Calculated properties

| Formula | Space group | Case | Method | Remark | Result | measured |
|---|---|---|---|---|---|---|
| rhombohedral Cd6S5Se | R3 | neutral S self-interstitial, 24-atom supercell | HSE06 hybrid DFT | - | theoretical widest gap near the Fermi level 1.873 eV; theoretical gap between filled and empty levels 1.873 eV | - |
| cubic Rb3RhH6 | Fm-3m | Ba substituting for Rb (6-fold site), 1 out of 12 | DFT-LDA | - | theoretical widest gap near the Fermi level 2.464 eV; theoretical gap between filled and empty levels 0.000 eV | - |
| monoclinic ZnAl2SnN4 | Pm | neutral vacancy on the Al sublattice (site 2 of 2), 32-atom supercell | DD-RSH-CAM | - | theoretical widest gap near the Fermi level 0.969 eV; theoretical gap between filled and empty levels 0.594 eV; net spin moment of the cell 3 μB; largest spin moment on one atom 0.704 μB | - |
| Mo2S2SeTe | R3m | neutral Te-on-Se antisite, 24-atom cell | r2SCAN+rVV10 | - | theoretical widest gap near the Fermi level 0.648 eV; theoretical gap between filled and empty levels 0.648 eV | - |
| rhombohedral LuTlS2 | R-3m | In substituting for Tl, 1 out of 7 | DD-RSH-CAM | - | theoretical widest gap near the Fermi level 1.867 eV; theoretical gap between filled and empty levels 1.867 eV | - |
| monoclinic MgV2Cl6 | C2/m | neutral vacancy on the vanadium sublattice, 27-atom supercell | HSE06+D3(BJ) | not the ground state | theoretical widest gap near the Fermi level 2.496 eV; theoretical gap between filled and empty levels 0.441 eV; net spin moment of the cell 13 μB; largest spin moment on one atom 2.609 μB | - |
| cubic BAs | - | Zn substituting for B, 1 out of 16 | r2SCAN meta-GGA | - | theoretical widest gap near the Fermi level 1.193 eV; theoretical gap between filled and empty levels 0.000 eV | undoped BAs (zincblende, F-43m): band gap 1.82 eV |
| La2ZnCrO6 | R-3 | - | HSE06 hybrid DFT | doubtful | theoretical widest gap near the Fermi level 2.507 eV | - |
| tetragonal zircon BiVO4 | - | - | GW (G₀W₀@PBE) | - | theoretical widest gap near the Fermi level 4.347 eV; theoretical gap between filled and empty levels 4.347 eV | - |
| orthorhombic In2AlP3 | C222 | neutral vacancy on the P sublattice (next to 1 Al and 3 In), 24-atom supercell | DD-r2SCANH | doubtful | theoretical widest gap near the Fermi level 0.689 eV; net spin moment of the cell 0.250 μB; largest spin moment on one atom 0.031 μB | - |
| orthorhombic Mg4SSe3 | Pmn21 | Te substituting for S, 1 out of 8 | HSE06 hybrid DFT | - | theoretical widest gap near the Fermi level 3.594 eV; theoretical gap between filled and empty levels 3.594 eV | - |
| Cu3Ga3SiSe8 | P-4 | - | BEEF-vdW | - | theoretical widest gap near the Fermi level 0.921 eV; theoretical gap between filled and empty levels 0.921 eV | - |